r2SCAN meta-GGA run on YPt2Ag (No. 123) finished: bulk elastic modulus = 149 GPa